Crystal & Space group & Case & Method & Remark & Phonon MFP at 50% thermal conductivity accumulation [nm] \\
\hline
zinc indium gallium oxide (ZnInGaO$_{4}$) & R3m & Fe$_\text{In}$, ordered host, defect charge +2, spin moment 3 μ$_{B}$ per defect, carrier scattering of phonons omitted, defect density 1E20/cm³, 300 K, single-mode RTA & PBEsol (partly with r2SCAN force constants) + T-matrix and Boltzmann transport & the same calculation in r2SCAN missed its lab check on dopants that give free carriers; the defect's scattering is probably a little low; leaves out scattering by the defect's spin or reorientation; the change in the bonds probably reaches beyond the atoms calculated; the real, disordered material conducts heat much less well & 230 \\